Formula  Symmetry  experiment  Method  Remark  Energy of formation [eV per atom]
Ir4La8Ba  C2/m  -  vdW-DF2  doubtful: it includes the strain energy of another functional's geometry  -0.60
AuIrY2C  P4/mmm  -  rev-vdW-DF2  doubtful: it includes the strain energy of another functional's geometry  -0.76
Nb5Ta3  Im-3m  -  PET-OMat-S (machine-learned potential)  -  0.00
UNI  P4/nmm  -  r²SCAN+D3(BJ)  -  -1.75
Ag2NaAsO4  I-42m  -  DFT (r2SCAN)  -  -1.10
InAgMg2S4  Cm  -  PET-OMat-S (machine-learned potential)  -  -0.91
Sn2NiRuTa2  I-42d  -  DFT (r2SCAN)  -  -0.28
Hf2ZrTaSi2  Fmm2  -  DFT (PBEsol)  -  -0.76
Cu10Ni3Co  C2  -  MACE-MPA-0 (machine-learned potential)  -  0.05
Y5InSe4  I4/m  -  DFT (PBEsol)  -  -1.59
NiCo2Rh  I4/mmm  -  DFT-LDA  doubtful: it includes the strain energy of another functional's geometry  0.10
AlPtSc  Pnma  -  optPBE-vdW  doubtful: it includes the strain energy of another functional's geometry  -1.17
Nb6TaHf  Amm2  -  hybrid DFT (HSE06)  -  0.05
Cu3PtZn  C2/c  -  PET-OMAD-S (machine-learned potential)  -  -0.20
AgYCaS3  P21/m  -  mBEEF  doubtful: it includes the strain energy of another functional's geometry  -1.75
Mg5STe4  I-4m2  -  mBEEF  doubtful: it includes the strain energy of another functional's geometry  -1.13
Cu2W2O7  P-1  -  DFT (PBEsol)  -  -1.63
YIr4Ge6  I-42m  -  PET-OMat-S (machine-learned potential)  -  -0.48
Cu2Ti  P6/mmm  -  hybrid DFT (HSE06)  doubtful: it includes the strain energy of another functional's geometry  -0.02
RbHS  P21/m  RbHS (R-3m): formation enthalpy = -268.2 kJ/mol (298 K)  hybrid DFT (HSE06)  -  -0.85
Sn2IrRhBa  I-4m2  -  OFR2  doubtful: it includes the strain energy of another functional's geometry  -0.54
CrPdO4  Cmmm  -  r²SCAN+rVV10  doubtful: it includes the strain energy of another functional's geometry  -1.35
HfMgO3  R-3  -  DFT-LDA  doubtful: it includes the strain energy of another functional's geometry  -3.58
Pd2BaGe  P63/mmc  -  DFT (r2SCAN)  -  -0.68